DFT results

DFT (LDA) predicts that ordered In0.8Al0.2P0.6Sb0.1As0.3 (Pm, #6) has an energy of mixing from In4AlP3As2 and In4AlP3Sb2 in the R3m structure of -0.251 meV/atom.